beryllium–zirconium neutral-atom pair in isolation, lowest electronic state found, spin-unrestricted
functional: scalar-relativistic r²SCAN
excess of α over β electrons at an interatomic distance of 0.4 Å: 2
excess of α over β electrons at an interatomic distance of 0.45 Å: 0.00
excess of α over β electrons at an interatomic distance of 0.5 Å: 0.00
excess of α over β electrons at an interatomic distance of 0.6 Å: 0.00
excess of α over β electrons at an interatomic distance of 0.7 Å: 0.00
excess of α over β electrons at an interatomic distance of 0.8 Å: 0.00

ruthenium–silver neutral-atom pair in isolation, lowest electronic state found, spin-unrestricted
functional: scalar-relativistic CCSD(T)
remark: unlike r2SCAN's
excess of α over β electrons at an interatomic distance of 1.5 Å: 1
excess of α over β electrons at an interatomic distance of 1.6 Å: 1

an isolated pair of neutral H and Al atoms, lowest electronic state found, spin-unrestricted
functional: scalar-relativistic r²SCAN
excess of α over β electrons at an interatomic distance of 0.05 Å: 2
excess of α over β electrons at an interatomic distance of 0.07 Å: 2
excess of α over β electrons at an interatomic distance of 0.1 Å: 2
excess of α over β electrons at an interatomic distance of 0.125 Å: 2
excess of α over β electrons at an interatomic distance of 0.15 Å: 2
excess of α over β electrons at an interatomic distance of 0.2 Å: 2

oxygen–rhenium neutral-atom pair in isolation, lowest electronic state found, spin-unrestricted
functional: scalar-relativistic r²SCAN
excess of α over β electrons at an interatomic distance of 0.2 Å: 1
excess of α over β electrons at an interatomic distance of 0.25 Å: 1
excess of α over β electrons at an interatomic distance of 0.3 Å: 1
excess of α over β electrons at an interatomic distance of 0.35 Å: 1
excess of α over β electrons at an interatomic distance of 0.4 Å: 1
excess of α over β electrons at an interatomic distance of 0.45 Å: 1

magnesium–rubidium neutral-atom pair in isolation, lowest electronic state found, spin-unrestricted
functional: scalar-relativistic Hartree-Fock
remark: unlike r2SCAN's
excess of α over β electrons at an interatomic distance of 0.8 Å: 3

vanadium–selenium neutral-atom pair in isolation, lowest electronic state found, spin-unrestricted
functional: scalar-relativistic Hartree-Fock
remark: unlike r2SCAN's
excess of α over β electrons at an interatomic distance of 1 Å: 5
excess of α over β electrons at an interatomic distance of 1.3 Å: 5

calcium–tungsten neutral-atom pair in isolation, lowest electronic state found, spin-unrestricted
functional: scalar-relativistic r²SCAN
excess of α over β electrons at an interatomic distance of 1.3 Å: 2
excess of α over β electrons at an interatomic distance of 2 Å: 4
excess of α over β electrons at an interatomic distance of 2.4 Å: 6
excess of α over β electrons at an interatomic distance of 2.6 Å: 6

silicon–tungsten neutral-atom pair in isolation, lowest electronic state found, spin-unrestricted
functional: scalar-relativistic PBE0
remark: unlike r2SCAN's
excess of α over β electrons at an interatomic distance of 1 Å: 0.00

sodium–copper neutral-atom pair in isolation, lowest electronic state found, spin-unrestricted
functional: scalar-relativistic r²SCAN
remark: spin-contaminated, so the true ground state's may differ
excess of α over β electrons at an interatomic distance of 0.9 Å: 0.00
excess of α over β electrons at an interatomic distance of 1 Å: 0.00
excess of α over β electrons at an interatomic distance of 1.1 Å: 0.00

an isolated pair of neutral Cl and Zn atoms, lowest electronic state found, spin-unrestricted
functional: scalar-relativistic r²SCAN
excess of α over β electrons at an interatomic distance of 1.8 Å: 1
excess of α over β electrons at an interatomic distance of 2 Å: 1

indium–mercury neutral-atom pair in isolation, lowest electronic state found, spin-unrestricted
functional: scalar-relativistic PBE0
remark: unlike r2SCAN's
excess of α over β electrons at an interatomic distance of 0.6 Å: 3

sulfur–molybdenum neutral-atom pair in isolation, lowest electronic state found, spin-unrestricted
functional: scalar-relativistic r²SCAN
excess of α over β electrons at an interatomic distance of 0.2 Å: 2
excess of α over β electrons at an interatomic distance of 0.25 Å: 2
excess of α over β electrons at an interatomic distance of 0.3 Å: 2
excess of α over β electrons at an interatomic distance of 0.35 Å: 4
excess of α over β electrons at an interatomic distance of 0.4 Å: 0.00
excess of α over β electrons at an interatomic distance of 0.45 Å: 0.00

manganese–xenon neutral-atom pair in isolation, lowest electronic state found, spin-unrestricted
functional: scalar-relativistic r²SCAN
excess of α over β electrons at an interatomic distance of 2.2 Å: 5
excess of α over β electrons at an interatomic distance of 2.4 Å: 5
excess of α over β electrons at an interatomic distance of 2.6 Å: 5
excess of α over β electrons at an interatomic distance of 2.8 Å: 5
excess of α over β electrons at an interatomic distance of 3 Å: 5
excess of α over β electrons at an interatomic distance of 3.25 Å: 5

an isolated pair of neutral Br and Rh atoms, lowest electronic state found, spin-unrestricted
functional: scalar-relativistic ωB97M-V
remark: the basis may hold a barely bound electron too tightly; unlike r2SCAN's
excess of α over β electrons at an interatomic distance of 0.35 Å: 2
excess of α over β electrons at an interatomic distance of 0.4 Å: 0.00

an isolated pair of neutral Ni and Xe atoms, lowest electronic state found, spin-unrestricted
functional: scalar-relativistic LDA
remark: unlike r2SCAN's
excess of α over β electrons at an interatomic distance of 0.4 Å: 2
excess of α over β electrons at an interatomic distance of 0.6 Å: 0.00
excess of α over β electrons at an interatomic distance of 2.2 Å: 0.00
excess of α over β electrons at an interatomic distance of 2.4 Å: 0.00

helium–chromium neutral-atom pair in isolation, lowest electronic state found, spin-unrestricted
functional: scalar-relativistic r²SCAN
excess of α over β electrons at an interatomic distance of 1.3 Å: 6
excess of α over β electrons at an interatomic distance of 1.4 Å: 6
excess of α over β electrons at an interatomic distance of 1.5 Å: 6
excess of α over β electrons at an interatomic distance of 1.6 Å: 6
excess of α over β electrons at an interatomic distance of 1.8 Å: 6
excess of α over β electrons at an interatomic distance of 2 Å: 6